Calculated properties

r²SCAN+rVV10 run on Sc3N2 (C2/m) finished: density of electronic states g(E) within roughly 0.4 eV on either side of the Fermi level = 0.362 states/eV per atom
HSE06 run on HfW4VN6 (P3m1) (remark: not the ground state; doubtful) finished: density of electronic states g(E) within roughly 0.4 eV on either side of the Fermi level = 0.449 states/eV per atom